DFT results

| Compound | Symmetry | System | Method | Remark | Magnetization M [μB/atom] |
|---|---|---|---|---|---|
| tetragonal CuCoO4 | I4_1md | at 12 GPa | PBEsol | - | 0.27 |
| MnFeSn | Pnma | - | r2SCAN | - | 1.92 |
| trigonal Nd2CN2O2 | P-3m1 | - | PBEsol+SOC | - | 0.84 |
| tetragonal Pt7CoSi2 | I4/mmm | - | LDA | - | 0.28 |
| orthorhombic CoFeNi8 | Cmmm | - | r2SCAN | - | 1.04 |
| tetragonal Rh2NpGe2 | I4/mmm | +1.5% biaxial strain in the (110) plane, other dimensions held | AM05 | - | 0.83 |
| tetragonal CoMgO2 | P4/mmm | - | HSE06 | not the ground state | 0.75 |
| monoclinic MoVTi2Se8 | Cm | - | HSE06 | - | 0.09 |